r2SCAN+rVV10 predicts that SOF₂ in Cm, monoclinic has a mean atomic volume of 16 Å3/atom.